Computed values

KGe5P7 in P2/m by r2SCAN+rVV10 -> density 3.53 g/cm^3, ΔE vs. competing phases 40 meV/atom, energy of cohesion 3.65 eV per atom
tetragonal Sc₃Rh₄Hg₂H in I4/mmm, no. 139 by PBEsol -> density 10.18 g/cm^3, ΔE vs. competing phases 67 meV/atom, density of states at the Fermi energy 0.41 per eV per atom